krypton [Pm-3n, #223]
functional: r2SCAN+D3(BJ)
remark: without LO-TO splitting
highest zone-center phonon frequency: 75 cm⁻¹